DFT results

## gas-phase transition state en route from MoOCl$_4$ and HCOOH to the addition product Mo(HCOO)(OH)Cl$_4$, S = 0 pathway
ωB97X-D3(BJ) results
magnitude of the imaginary frequency: 48 cm-1
total Hirshfeld charge on the first reactant's atoms: -0.05 e

## O interstitial in amorphous Ga-Zn-O (Ga:Zn = 1:1), at a site where it rests at charge 0 as a peroxide ion, with O bonded to Zn at 1.96 Å, Zn at 2.07 Å, and O bonded to Zn at 2.03 Å, Zn at 2.16 Å, Zn at 2.19 Å, Zn at 2.42 Å
r2SCAN meta-GGA results
remark: a learned potential made the glass; not checked against measurements, and a related check on crystals missed; the RPA puts such levels lower in energy; one site in one model; may include the glass's own relaxation
transition level below conduction band (0/-2): 1.38 eV

## P diffusion in bulk hcp Ru
r2SCAN meta-GGA results
remark: this method missed its lab check
activation energy including any defect formation: 3.62 eV

## cubic yttrium sesquioxide [Ia$\bar{3}$], Fe on the Y site (FeY), defect charge +2, S = 3/2, Y position (6 × O, d$_{avg}$ = 2.28 Å), ~S$_6$ point symmetry
PBEsol on HSE06 geometries results
net spin on all the Fe atoms: 2.52 electrons
net spin on all the O atoms: 0.44 electrons
net spin on all the Y atoms: 0.04 electrons

## CHCCHC_ad → 2 CHC_ad on Rh(100)
harmonic transition-state theory on RPBE//rev-vdW-DF2 results
log10 of the forward rate constant in s⁻¹ (200 °C): 3.8
log10 of the forward rate constant in s⁻¹ (300 °C): 5.5
log10 of the forward rate constant in s⁻¹ (400 °C): 6.7
log10 of the backward rate constant in s⁻¹ (300 °C, per site at unit coverages): 2.2

## an extra Ge atom in amorphous ZrO2, mean over cells' lowest sites
r2SCAN+rVV10 on r2SCAN geometries results
remark: not checked against measurements; a learned potential made the glass
transition level above valence band (+4/+2): 2.26 eV

## gas-phase formation of Al(CH$_3$O)$_3$ and HCl from Al(CH$_3$O)$_2$Cl and CH$_3$OH by protonolysis
PBE0-D3(BJ)//ωB97X-D3(BJ) results
reaction enthalpy at 298 K: 30.0 kJ/mol

## zincblende gallium monophosphide [F$\bar{4}$3m], P interstitial ($\mathrm{P_{i}}$), charge 0, Cs symmetry, local vibrational mode: the 3rd highest of 3 found about its light atoms, mostly of atoms other than the defect's P, in a phonon gap
r2SCAN meta-GGA results
share of the mode's kinetic energy (on a P 2.10 Å from the defect's P): 0.67
share of the mode's kinetic energy (on a nearby Ga, the higher in share of 2 such): 0.10
share of the mode's kinetic energy (on a nearby Ga, the lower in share of 2 such): 0.10
share of the mode's kinetic energy (on the defect's P): 0.03

## ordered Sc$_{0.125}$Al$_{0.875}$N [Cm], B on the Sc site (BSc), ordered alloy
r2SCAN meta-GGA results
displacement of the B atom from the lattice site (charge +1): 0.44 Å

## reaction Al(CH3CH(CH2)CH3)(CH3O)* → Al(CH3CH(CH2)CH3)* + CH3O* on Al-terminated D023-ZrAl3(110)
harmonic transition-state theory on optB88-vdW//rev-vdW-DF2 results
remark: the same calculation in rev-vdW-DF2 missed its lab check on barriers
log10 of the forward rate constant in s⁻¹ (200 °C): 5.6
log10 of the forward rate constant in s⁻¹ (300 °C): 6.8
log10 of the forward rate constant in s⁻¹ (400 °C): 7.6
log10 of the backward rate constant in s⁻¹ (300 °C, per site at unit coverages): 8.9

## bare wurtzite ZnO(10-10), C atom (in C5H7O2; bonded to O and 2 C; one of 2 alike) of reacted acetylacetone (enol) (split into C5H7O2 (on Zn) and H (on O)), coverage 0.75 per nm²
PBEsol ΔSCF on r2SCAN+rVV10 geometries results
remark: other products may be lower; less sure, as electrons probably drifted into a level that the hole pulls down
core-level C 1s binding energy (from the vacuum level of the adsorbate-free surface, calibrated to one measured line): 291.89 eV

## ordered GeSe$_{0.25}$S$_{0.75}$ [P$\bar{1}$], interstitial Au atom ($\mathrm{Au_{i}}$), ordered structure, atoms exchanged with the bulk elements
r2SCAN+rVV10 with HSE06 band edges results
remark: a lower state may be missing; not checked against measurements
formation energy with Fermi level in mid gap: 1.42 eV
most stable charge with Fermi level in mid gap: 1 e

## clean Ge(100)-p(2×2) with buckled dimers, I atom (bonded to Hf, and to Ge of the surface; I-Hf 2.75 Å, I-surface Ge 2.90 Å) of intact adsorbed HfI4, surface coverage 0.78 nm⁻²
HSE06 ΔSCF on r2SCAN+rVV10 geometries results
remark: not checked against measurements
core-level I 3d5/2 binding-energy shift (relative to I bonded to Hf in gaseous HfI4): -1.00 eV

## clean Ir(111), band of the bend of CH bonded to two C and Ir (mixed with the bend of CH bonded to two C and Pt; C-C stretch of CH bonded to two C and Pt; the highest in wavenumber of 6 such; one mode per cell) at the reacting site after the step Pt(MeCp)Me3 → Pt(MeCp)Me2* + Me*, lateral cell size 1.0 nm²
DFT (PBEsol) results
remark: not checked against measurements; other bonds also changed, which the equation doesn't show; the product may have lower forms
infrared intensity (per cell, field normal to the surface): 1.0 km/mol

## PtCl2(CO)2 adsorbed on Si-terminated PtSi(011) (axes b < a < c) precovered with 5.7 I per nm², 1.58 nm² cell
optB88-vdW//rev-vdW-DF2 results
remark: the same calculation in rev-vdW-DF2 missed its lab check on clean surfaces; the surface itself rearranges; it may split as it lands; a pose with a barely broken bond is lower; an adsorbed state may be short-lived; the clean surface was searched harder than the layer; it binds differently on the clean surface
change in adsorption energy from the clean surface (positive if weaker): 1.11 eV

## combined attack of H$_3$PO$_4$ and H$_3$O⁺ on a Si(CH$_3$)$_3$-NHSiH$_3$ cluster representing SiCN with Si–N bond rupture in aqueous medium, 1 M pre-complexed etchant, +3 explicit H2O, direct reaction, no adduct formed
ωB97M-V/SMD//B3LYP-D4 results
remark: this method missed its lab check
Gibbs energy of the reactant complex relative to the separated reactants (25 °C): -7.3 kJ/mol
Gibbs energy of the transition state relative to the separated reactants (Si-O forms, Si-N breaks and H transfer, 25 °C): 18.7 kJ/mol
Gibbs energy of the product complex relative to the separated reactants (25 °C): -59.6 kJ/mol